Calculated properties

amorphous indium-zinc oxide (1:5 In:Zn), In atom (neighbours O at 2.07, 2.07, 2.09, 2.12 and 2.50 Å; nearest metal Zn at 3.13 Å; 3.57 Å from the defect) at interstitial H (charge 0; as H on metal; nearest metals Zn at 1.7 Å, Zn at 1.7 Å, Zn at 2.6 Å, Zn at 2.8 Å and Zn at 2.9 Å) by r2SCAN (remark: a learned potential made the glass; this method's Ga and In couplings were 30 to 70% too small in two measured radicals; the isotropic part lacks core polarization; this form is never the stable one in HSE06) => ¹¹⁵In hyperfine tensor average (A_xx + A_yy + A_zz)/3 -30.0 MHz, ¹¹⁵In hyperfine coupling tensor principal component (smallest in magnitude) -29.4 MHz, middle eigenvalue of the In-115 hyperfine matrix (ordered by magnitude) -29.8 MHz, principal value of A(¹¹⁵In) with the largest magnitude -30.7 MHz
a-In–Ga–Zn–O with cation ratio In:Ga:Zn = 2:3:1, In atom (neighbours O at 2.10, 2.11, 2.16, 2.18 and 2.22 Å; nearest metal Ga at 3.14 Å; 2.83 Å from the defect) at interstitial H (charge 0; as H on metal; nearest metals Zn at 1.9 Å, Zn at 1.9 Å, In at 2.8 Å, In at 3.0 Å and Ga at 3.2 Å) by HSE06 on r2SCAN geometries (remark: a learned potential made the glass; this method's Ga and In couplings were 30 to 70% too small in two measured radicals; the isotropic part lacks core polarization; this form is never the stable one in HSE06) => ¹¹⁵In hyperfine tensor average (A_xx + A_yy + A_zz)/3 -35.6 MHz, ¹¹⁵In hyperfine coupling tensor principal component (smallest in magnitude) -34.6 MHz, middle eigenvalue of the In-115 hyperfine matrix (ordered by magnitude) -36.1 MHz, principal value of A(¹¹⁵In) with the largest magnitude -36.3 MHz
a-In–Ga–Zn–O with cation ratio In:Ga:Zn = 3:1:1, In atom (neighbours O at 2.08, 2.08, 2.13, 2.20 and 2.22 Å; nearest metal Ga at 3.18 Å; 4.36 Å from the defect) at an O vacancy (charge +1; the missing O was bonded to 3 In and 1 Ga; nearest metals Ga at 1.7 Å, In at 2.2 Å, In at 2.5 Å, In at 2.9 Å and In at 3.4 Å) by HSE06 on r2SCAN geometries (remark: not checked against measurements; a learned potential made the glass; this method's Ga and In couplings were 30 to 70% too small in two measured radicals; the isotropic part lacks core polarization; this form is never the stable one in HSE06) => ¹¹⁵In hyperfine tensor average (A_xx + A_yy + A_zz)/3 47.8 MHz, ¹¹⁵In hyperfine coupling tensor principal component (smallest in magnitude) 47.2 MHz, middle eigenvalue of the In-115 hyperfine matrix (ordered by magnitude) 47.8 MHz, principal value of A(¹¹⁵In) with the largest magnitude 48.5 MHz
a-In–Ga–Zn–O with cation ratio In:Ga:Zn = 1:1:4, In atom (neighbours O at 2.11, 2.13, 2.14, 2.22 and 2.27 Å; H at 1.98 Å; nearest metal Zn at 3.15 Å; 1.98 Å from the defect) at interstitial H (charge 0; as H on metal; nearest metals Zn at 1.7 Å, In at 2.0 Å, Zn at 2.7 Å, In at 2.8 Å and Zn at 3.2 Å) by r2SCAN (remark: a learned potential made the glass; the structure isn't a minimum in HSE06; this method's Ga and In couplings were 30 to 70% too small in two measured radicals; the isotropic part lacks core polarization; this form is never the stable one in HSE06) => ¹¹⁵In hyperfine tensor average (A_xx + A_yy + A_zz)/3 -230 MHz, ¹¹⁵In hyperfine coupling tensor principal component (smallest in magnitude) -211 MHz, middle eigenvalue of the In-115 hyperfine matrix (ordered by magnitude) -239 MHz, principal value of A(¹¹⁵In) with the largest magnitude -240 MHz
In2O3 with an amorphous structure, In atom (neighbours O at 2.04, 2.10, 2.10 and 2.32 Å; nearest metal In at 3.16 Å; 1.62 Å from the defect) at an O vacancy holding one H (charge 0; as H on metal; the missing O was bonded to 3 In; nearest metals In at 1.6 Å, In at 2.1 Å, In at 2.4 Å, In at 3.1 Å and In at 3.8 Å) by HSE06 on r2SCAN geometries (remark: not checked against measurements; a learned potential made the glass; this method's Ga and In couplings were 30 to 70% too small in two measured radicals; the isotropic part lacks core polarization; this form is never the stable one in HSE06) => ¹¹⁵In hyperfine tensor average (A_xx + A_yy + A_zz)/3 1355 MHz, ¹¹⁵In hyperfine coupling tensor principal component (smallest in magnitude) 1301 MHz, middle eigenvalue of the In-115 hyperfine matrix (ordered by magnitude) 1306 MHz, principal value of A(¹¹⁵In) with the largest magnitude 1458 MHz
InGaZnO4 (amorphous, low density, 4.75 g/cm³), In atom (neighbours O at 2.04, 2.11, 2.15, 2.20, 2.27 and 2.56 Å; nearest metal Ga at 2.98 Å; 4.57 Å from the defect) at an O vacancy (charge +1; the missing O was bonded to 3 In; nearest metals In at 2.0 Å, In at 2.2 Å, In at 2.3 Å, Ga at 3.3 Å and Ga at 3.7 Å) by LAK on r2SCAN geometries (remark: not checked against measurements; a learned potential made the glass; the isotropic part lacks core polarization; this form is never the stable one in HSE06) => ¹¹⁵In hyperfine tensor average (A_xx + A_yy + A_zz)/3 78.0 MHz, ¹¹⁵In hyperfine coupling tensor principal component (smallest in magnitude) 77.0 MHz, middle eigenvalue of the In-115 hyperfine matrix (ordered by magnitude) 77.0 MHz, principal value of A(¹¹⁵In) with the largest magnitude 80.0 MHz
a-In–Ga–Zn–O with cation ratio In:Ga:Zn = 1:1:2, In atom (neighbours O at 2.09, 2.11, 2.30 and 2.37 Å; nearest metal Zn at 3.02 Å; 1.94 Å from the defect) with the most spin in its sphere at an O vacancy holding one H (charge 0; as H on metal; the missing O was bonded to 2 In and 2 Zn; nearest metals In at 1.9 Å, Zn at 2.0 Å, Zn at 2.2 Å, In at 2.7 Å and Zn at 3.5 Å) by LAK on r2SCAN geometries (remark: not checked against measurements; a learned potential made the glass; the isotropic part lacks core polarization; this form is never the stable one in HSE06) => ¹¹⁵In hyperfine tensor average (A_xx + A_yy + A_zz)/3 6096 MHz, ¹¹⁵In hyperfine coupling tensor principal component (smallest in magnitude) 5977 MHz, middle eigenvalue of the In-115 hyperfine matrix (ordered by magnitude) 5980 MHz, principal value of A(¹¹⁵In) with the largest magnitude 6331 MHz
a-In–Ga–Zn–O with cation ratio In:Ga:Zn = 4:1:1, In atom (neighbours O at 2.03, 2.10, 2.12 and 2.15 Å; nearest metal In at 3.04 Å; 2.24 Å from the defect) at an O vacancy (charge +1; the missing O was bonded to 4 In; nearest metals In at 1.8 Å, In at 2.1 Å, In at 2.2 Å, In at 2.6 Å and In at 3.6 Å) by HSE06 on r2SCAN geometries (remark: not checked against measurements; a learned potential made the glass; this method's Ga and In couplings were 30 to 70% too small in two measured radicals; the isotropic part lacks core polarization; this form is never the stable one in HSE06) => ¹¹⁵In hyperfine tensor average (A_xx + A_yy + A_zz)/3 158 MHz, ¹¹⁵In hyperfine coupling tensor principal component (smallest in magnitude) 145 MHz, middle eigenvalue of the In-115 hyperfine matrix (ordered by magnitude) 147 MHz, principal value of A(¹¹⁵In) with the largest magnitude 182 MHz
a-In–Ga–Zn–O with cation ratio In:Ga:Zn = 10:1:1, In atom (neighbours O at 2.07, 2.08 and 2.09 Å; nearest metal In at 3.20 Å; 1.69 Å from the defect) with the most spin in its sphere at an O vacancy (charge +1; the missing O was bonded to 3 In; nearest metals In at 1.7 Å, In at 2.1 Å, In at 2.7 Å, In at 3.0 Å and In at 3.5 Å) by LAK on r2SCAN geometries (remark: not checked against measurements; a learned potential made the glass; the structure isn't a minimum in HSE06; the isotropic part lacks core polarization; this form is never the stable one in HSE06) => ¹¹⁵In hyperfine tensor average (A_xx + A_yy + A_zz)/3 3050 MHz, ¹¹⁵In hyperfine coupling tensor principal component (smallest in magnitude) 2947 MHz, middle eigenvalue of the In-115 hyperfine matrix (ordered by magnitude) 2951 MHz, principal value of A(¹¹⁵In) with the largest magnitude 3253 MHz
amorphous indium-zinc oxide (1:1 In:Zn), In atom (neighbours O at 2.05, 2.08, 2.14, 2.19 and 2.29 Å; nearest metal Zn at 2.97 Å; 2.9 Å from the defect) at interstitial H (charge 0; as H on metal; nearest metals Zn at 1.8 Å, Zn at 1.8 Å, In at 2.9 Å, In at 3.0 Å and Zn at 3.2 Å) by LAK on r2SCAN geometries (remark: a learned potential made the glass; the structure isn't a minimum in HSE06; the isotropic part lacks core polarization; this form is never the stable one in HSE06) => ¹¹⁵In hyperfine tensor average (A_xx + A_yy + A_zz)/3 -56.0 MHz, ¹¹⁵In hyperfine coupling tensor principal component (smallest in magnitude) -53.7 MHz, middle eigenvalue of the In-115 hyperfine matrix (ordered by magnitude) -54.9 MHz, principal value of A(¹¹⁵In) with the largest magnitude -59.3 MHz
amorphous In-Ga-Zn oxide (In:Ga:Zn = 5:1:6), metal with the most spin at an O vacancy (charge +1) by HSE06 on r2SCAN geometries (remark: not checked against measurements; a learned potential made the glass; this method's Ga and In couplings were 30 to 70% too small in two measured radicals; the isotropic part lacks core polarization; such forms are almost never the stable ones; most sites may ionize in a larger cell) => isotropic ¹¹⁵In hyperfine coupling (mean over 10 sites where that is In) 2954 MHz, isotropic part of the ¹¹⁵In hyperfine tensor (lowest across 10 sites where the atom concerned is In) 1511 MHz, highest ¹¹⁵In Fermi contact hyperfine coupling over 10 sites where the metal in question is In 4762 MHz, scatter (1σ) of the isotropic ¹¹⁵In hyperfine coupling (over 10 sites where that is In) 1016 MHz, isotropic ¹¹⁵In hyperfine coupling (mean over the 3 sites where it's bonded to 3 O) 3927 MHz, isotropic ¹¹⁵In hyperfine coupling (mean over the 6 sites where it's bonded to 4 O) 2408 MHz
a-In–Ga–Zn–O with cation ratio In:Ga:Zn = 3:1:2, In atom (neighbours O at 2.08, 2.09, 2.09, 2.19 and 2.26 Å; nearest metal In at 3.14 Å; 4.9 Å from the defect) at an O vacancy (charge +1; the missing O was bonded to 2 In and 1 Ga; nearest metals Ga at 1.7 Å, In at 2.1 Å, In at 2.4 Å, Ga at 3.4 Å and Zn at 3.5 Å) by HSE06 on r2SCAN geometries (remark: not checked against measurements; a learned potential made the glass; this method's Ga and In couplings were 30 to 70% too small in two measured radicals; the isotropic part lacks core polarization; this form is never the stable one in HSE06) => ¹¹⁵In hyperfine tensor average (A_xx + A_yy + A_zz)/3 124 MHz, ¹¹⁵In hyperfine coupling tensor principal component (smallest in magnitude) 119 MHz, middle eigenvalue of the In-115 hyperfine matrix (ordered by magnitude) 119 MHz, principal value of A(¹¹⁵In) with the largest magnitude 133 MHz
a-In–Ga–Zn–O with cation ratio In:Ga:Zn = 1:3:6, In atom (neighbours O at 2.00, 2.09, 2.19, 2.22 and 2.25 Å; nearest metal Zn at 3.02 Å; 3.99 Å from the defect) at interstitial H (charge 0; as H on metal; nearest metals Zn at 1.8 Å, Zn at 1.8 Å, Zn at 2.1 Å, Zn at 2.4 Å and Ga at 3.0 Å) by HSE06 on r2SCAN geometries (remark: a learned potential made the glass; the structure isn't a minimum in HSE06; this method's Ga and In couplings were 30 to 70% too small in two measured radicals; the isotropic part lacks core polarization; this form is never the stable one in HSE06) => ¹¹⁵In hyperfine tensor average (A_xx + A_yy + A_zz)/3 -41.5 MHz, ¹¹⁵In hyperfine coupling tensor principal component (smallest in magnitude) -40.0 MHz, middle eigenvalue of the In-115 hyperfine matrix (ordered by magnitude) -42.0 MHz, principal value of A(¹¹⁵In) with the largest magnitude -42.3 MHz
a-In–Ga–Zn–O with cation ratio In:Ga:Zn = 1:3:2, In atom (neighbours O at 2.10, 2.17, 2.23, 2.25, 2.33 and 2.33 Å; nearest metal Zn at 3.27 Å; 5.01 Å from the defect) at an O vacancy (charge +1; the missing O was bonded to 2 Ga and 1 Zn; nearest metals Ga at 1.7 Å, Ga at 1.7 Å, Zn at 2.6 Å, Ga at 3.3 Å and Zn at 3.5 Å) by HSE06 on r2SCAN geometries (remark: not checked against measurements; a learned potential made the glass; this method's Ga and In couplings were 30 to 70% too small in two measured radicals; the isotropic part lacks core polarization; this form is never the stable one in HSE06) => ¹¹⁵In hyperfine tensor average (A_xx + A_yy + A_zz)/3 80.5 MHz, ¹¹⁵In hyperfine coupling tensor principal component (smallest in magnitude) 77.9 MHz, middle eigenvalue of the In-115 hyperfine matrix (ordered by magnitude) 78.2 MHz, principal value of A(¹¹⁵In) with the largest magnitude 85.4 MHz
amorphous In-Ga-Zn oxide (In:Ga:Zn = 2:1:2), In atom (neighbours O at 2.10, 2.12, 2.17, 2.19 and 2.25 Å; nearest metal In at 3.24 Å; 2.22 Å from the defect) at an O vacancy (charge +1; the missing O was bonded to 2 In, 1 Ga and 1 Zn; nearest metals Zn at 1.9 Å, In at 2.2 Å, Ga at 2.4 Å, In at 2.6 Å and Zn at 3.1 Å) by LAK on r2SCAN geometries (remark: not checked against measurements; a learned potential made the glass; it may ionize in a larger cell; the isotropic part lacks core polarization; this form is never the stable one in HSE06) => ¹¹⁵In hyperfine tensor average (A_xx + A_yy + A_zz)/3 457 MHz, ¹¹⁵In hyperfine coupling tensor principal component (smallest in magnitude) 444 MHz, middle eigenvalue of the In-115 hyperfine matrix (ordered by magnitude) 445 MHz, principal value of A(¹¹⁵In) with the largest magnitude 481 MHz
a-In–Ga–Zn–O with cation ratio In:Ga:Zn = 2:1:1, In atom (neighbours O at 2.12, 2.12, 2.17 and 2.20 Å; nearest metal Zn at 3.08 Å; 1.89 Å from the defect) with the most spin in its sphere at an O vacancy (charge +1; the missing O was bonded to 1 In, 1 Ga and 1 Zn; nearest metals Ga at 1.7 Å, In at 1.9 Å, Zn at 2.0 Å, Ga at 3.2 Å and Zn at 3.5 Å) by HSE06 on r2SCAN geometries (remark: not checked against measurements; a learned potential made the glass; this method's Ga and In couplings were 30 to 70% too small in two measured radicals; the isotropic part lacks core polarization; this form is never the stable one in HSE06) => ¹¹⁵In hyperfine tensor average (A_xx + A_yy + A_zz)/3 2204 MHz, ¹¹⁵In hyperfine coupling tensor principal component (smallest in magnitude) 2130 MHz, middle eigenvalue of the In-115 hyperfine matrix (ordered by magnitude) 2134 MHz, principal value of A(¹¹⁵In) with the largest magnitude 2348 MHz
amorphous indium-zinc oxide (2:1 In:Zn), In atom (neighbours O at 2.02, 2.04, 2.29, 2.30 and 2.31 Å; nearest metal Zn at 3.11 Å; 5.12 Å from the defect) at an O vacancy holding one H (charge 0; as H on metal; the missing O was bonded to 3 In; nearest metals In at 1.7 Å, Zn at 2.4 Å, In at 2.5 Å, Zn at 2.5 Å and Zn at 3.2 Å) by r2SCAN (remark: not checked against measurements; a learned potential made the glass; the structure isn't a minimum in HSE06; it may ionize in a larger cell; this method's Ga and In couplings were 30 to 70% too small in two measured radicals; the isotropic part lacks core polarization; this form is never the stable one in HSE06) => ¹¹⁵In hyperfine tensor average (A_xx + A_yy + A_zz)/3 24.3 MHz, ¹¹⁵In hyperfine coupling tensor principal component (smallest in magnitude) 23.9 MHz, middle eigenvalue of the In-115 hyperfine matrix (ordered by magnitude) 24.0 MHz, principal value of A(¹¹⁵In) with the largest magnitude 25.0 MHz
amorphous In-Ga oxide (In:Ga = 1:1), In atom (neighbours O at 2.04, 2.07, 2.11, 2.15 and 2.31 Å; nearest metal Ga at 3.03 Å; 5.08 Å from the defect) at an O vacancy (charge +1; the missing O was bonded to 2 In and 1 Ga; nearest metals In at 2.0 Å, In at 3.0 Å, Ga at 3.1 Å, Ga at 3.2 Å and Ga at 3.3 Å) by r2SCAN (remark: not checked against measurements; a learned potential made the glass; this method's Ga and In couplings were 30 to 70% too small in two measured radicals; the isotropic part lacks core polarization; this form is never the stable one in HSE06) => ¹¹⁵In hyperfine tensor average (A_xx + A_yy + A_zz)/3 134 MHz, ¹¹⁵In hyperfine coupling tensor principal component (smallest in magnitude) 130 MHz, middle eigenvalue of the In-115 hyperfine matrix (ordered by magnitude) 131 MHz, principal value of A(¹¹⁵In) with the largest magnitude 140 MHz
amorphous indium-zinc oxide (1:2 In:Zn), In atom (neighbours O at 2.08, 2.10, 2.14, 2.20 and 2.25 Å; nearest metal Zn at 3.11 Å; 5.16 Å from the defect) at an O vacancy (charge +1; the missing O was bonded to 2 In and 2 Zn; nearest metals In at 1.7 Å, Zn at 2.2 Å, Zn at 2.5 Å, In at 2.6 Å and Zn at 2.9 Å) by LAK on r2SCAN geometries (remark: not checked against measurements; a learned potential made the glass; it may ionize in a larger cell; the isotropic part lacks core polarization; this form is never the stable one in HSE06) => ¹¹⁵In hyperfine tensor average (A_xx + A_yy + A_zz)/3 21.5 MHz, ¹¹⁵In hyperfine coupling tensor principal component (smallest in magnitude) 21.0 MHz, middle eigenvalue of the In-115 hyperfine matrix (ordered by magnitude) 21.2 MHz, principal value of A(¹¹⁵In) with the largest magnitude 22.3 MHz
amorphous indium-zinc oxide (5:1 In:Zn), In atom (neighbours O at 2.03, 2.09, 2.13, 2.16 and 2.23 Å; H at 2.03 Å; nearest metal In at 3.17 Å; 2.03 Å from the defect) at interstitial H (charge 0; as H on metal; nearest metals In at 2.0 Å, In at 2.1 Å, Zn at 3.1 Å, In at 3.2 Å and In at 3.5 Å) by HSE06 on r2SCAN geometries (remark: a learned potential made the glass; the structure isn't a minimum in HSE06; this method's Ga and In couplings were 30 to 70% too small in two measured radicals; the isotropic part lacks core polarization; this form is never the stable one in HSE06) => ¹¹⁵In hyperfine tensor average (A_xx + A_yy + A_zz)/3 -358 MHz, ¹¹⁵In hyperfine coupling tensor principal component (smallest in magnitude) -333 MHz, middle eigenvalue of the In-115 hyperfine matrix (ordered by magnitude) -368 MHz, principal value of A(¹¹⁵In) with the largest magnitude -373 MHz
amorphous In-Ga-Zn oxide (In:Ga:Zn = 1:4:1), In atom (neighbours O at 2.13, 2.29, 2.31 and 2.32 Å; nearest metal Ga at 3.14 Å; 1.23 Å from the defect) with the most spin in its sphere at an O vacancy (charge +1; the missing O was bonded to 1 In and 2 Ga; nearest metals In at 1.2 Å, Ga at 2.6 Å, Ga at 3.1 Å, Ga at 3.3 Å and Zn at 3.4 Å) by LAK on r2SCAN geometries (remark: not checked against measurements; a learned potential made the glass; the isotropic part lacks core polarization; this form is never the stable one in HSE06) => ¹¹⁵In hyperfine tensor average (A_xx + A_yy + A_zz)/3 8488 MHz, ¹¹⁵In hyperfine coupling tensor principal component (smallest in magnitude) 8398 MHz, middle eigenvalue of the In-115 hyperfine matrix (ordered by magnitude) 8408 MHz, principal value of A(¹¹⁵In) with the largest magnitude 8657 MHz
amorphous indium-gallium oxide (1:2 In:Ga), In atom (neighbours O at 2.04, 2.05, 2.05 and 2.15 Å; nearest metal Ga at 3.10 Å; 4.89 Å from the defect) at an O vacancy (charge +1; the missing O was bonded to 1 In and 2 Ga; nearest metals In at 1.9 Å, Ga at 1.9 Å, Ga at 2.3 Å, Ga at 3.1 Å and Ga at 3.7 Å) by HSE06 on r2SCAN geometries (remark: not checked against measurements; a learned potential made the glass; this method's Ga and In couplings were 30 to 70% too small in two measured radicals; the isotropic part lacks core polarization; this form is never the stable one in HSE06) => ¹¹⁵In hyperfine tensor average (A_xx + A_yy + A_zz)/3 93.0 MHz, ¹¹⁵In hyperfine coupling tensor principal component (smallest in magnitude) 91.0 MHz, middle eigenvalue of the In-115 hyperfine matrix (ordered by magnitude) 91.0 MHz, principal value of A(¹¹⁵In) with the largest magnitude 96.0 MHz
amorphous indium-gallium oxide (2:1 In:Ga), In atom (neighbours O at 2.12, 2.14, 2.15, 2.16 and 2.25 Å; nearest metal In at 3.21 Å; 4.45 Å from the defect) at an O vacancy (charge +1; the missing O was bonded to 2 In and 1 Ga; nearest metals In at 1.8 Å, In at 2.1 Å, Ga at 2.6 Å, Ga at 3.2 Å and Ga at 3.4 Å) by HSE06 on r2SCAN geometries (remark: not checked against measurements; a learned potential made the glass; this method's Ga and In couplings were 30 to 70% too small in two measured radicals; the isotropic part lacks core polarization; this form is never the stable one in HSE06) => ¹¹⁵In hyperfine tensor average (A_xx + A_yy + A_zz)/3 75.8 MHz, ¹¹⁵In hyperfine coupling tensor principal component (smallest in magnitude) 75.2 MHz, middle eigenvalue of the In-115 hyperfine matrix (ordered by magnitude) 75.8 MHz, principal value of A(¹¹⁵In) with the largest magnitude 76.5 MHz
amorphous indium-zinc oxide (1:3 In:Zn), In atom (neighbours O at 2.12, 2.12, 2.13, 2.16 and 2.30 Å; nearest metal Zn at 2.86 Å; 4.74 Å from the defect) at an O vacancy (charge +1; the missing O was bonded to 2 In and 2 Zn; nearest metals Zn at 1.8 Å, Zn at 2.3 Å, In at 2.4 Å, In at 2.6 Å and Zn at 2.8 Å) by LAK on r2SCAN geometries (remark: not checked against measurements; a learned potential made the glass; it may ionize in a larger cell; the isotropic part lacks core polarization; this form is never the stable one in HSE06) => ¹¹⁵In hyperfine tensor average (A_xx + A_yy + A_zz)/3 150 MHz, ¹¹⁵In hyperfine coupling tensor principal component (smallest in magnitude) 148 MHz, middle eigenvalue of the In-115 hyperfine matrix (ordered by magnitude) 148 MHz, principal value of A(¹¹⁵In) with the largest magnitude 154 MHz